Q: What does r2SCAN+D4 give for PbFCl-type NdSeF?
A: The shear modulus of elasticity is 50 GPa and the modulus of elasticity is 128 GPa.

Q: What does r2SCAN+rVV10 give for Y4CBi2 (space group I4/mmm)?
A: The shear modulus of elasticity is 30 GPa and the modulus of elasticity is 77 GPa.

Task: estimate the r²SCAN result for Y6MgNi2 (space group Immm).
Answer: shear modulus of elasticity 19 GPa and modulus of elasticity 52 GPa

Q: What does r²SCAN give for cubic ZrAl₃?
A: The shear modulus of elasticity is 75 GPa and the modulus of elasticity is 184 GPa.
Experiment gives ZrAl3 (tetragonal, I4/mmm) a Young's modulus of 196 GPa.